First-principles data

With PBEsol, we obtain for a neutral phosphorus-on-titanium antisite (P_Ti) in Ir1 P1 Ti1 (space group Pnma, orthorhombic) (24-atom supercell, referenced to the pure elements) a formation energy of 3.67 eV.
With PBEsol, we obtain for a (100) slab of Br2 Cl4 Cs2 Te1 (space group I4/mmm, tetragonal) (7.5 Å thick layer) an E_vac − E_VBM of 6.40 eV.
Calculations on V3Si5Ge (space group C2) with r²SCAN yield a calculated density of 5.267 g/cm^3, an average distance from each atom to its closest neighbor of 2.475 Å, a cell parameter a of 4.575 Å, a lattice parameter b of 7.925 Å, a unit-cell edge length c of 6.363 Å and a β angle of the conventional unit cell of 90.04 deg.
With r²SCAN, we obtain for a (010) slab of Al1 In1 N3 Sc1 (space group C2/c, monoclinic) (9.3 Å thick layer) an E_vac − E_VBM of 4.91 eV.
With PET-MAD-S 1.6 (machine-learned potential), we obtain for a (110) slab of Mo3 Nb2 Ta1 (space group Amm2, orthorhombic) (7.8 Å thick layer) an E_surf of 2.95 J/m^2.
Calculations on Al1 Ga4 In1 Sb6 (space group Cm, monoclinic) with PET-MAD-S 1.6 (machine-learned potential) (remark: without LO-TO splitting) yield a top zone-centre optical mode of 304 1/cm.
Calculations on La2 O5 Sr2 (space group Cmce, orthorhombic) with HSE06 yield a computed smallest valence-to-conduction band gap at the same k-point of 4.949 eV.
Calculations on Mo8 Ti1 V3 (space group P-4m2, tetragonal) with PBEsol yield a magnetization M of 0.09 μB per atom.
With PBEsol, we obtain for Fe5 Ni2 Pd1 Pt2 (space group P4/mmm, tetragonal) a speed of sound (shear waves, polycrystal) of 2.970 km/s and a Debye characteristic temperature from elastic data of 426.4 K.
Calculations on a (110) slab of Ni1 Zn3 Zr4 (space group P4/mmm, tetragonal) (6.9 Å thick layer) with HSE06 yield an E_vac − EF of 3.99 eV.
Calculations on a (100) slab of Nb3 Si2 (space group P4/mbm, tetragonal) (10.1 Å thick layer) with HSE06 yield an E_vac − EF of 4.25 eV.
Calculations on a (100) slab of Cr1 V8 (space group I4/mmm, tetragonal) (4.4 Å thick layer) with LDA yield an E_vac − EF of 4.05 eV.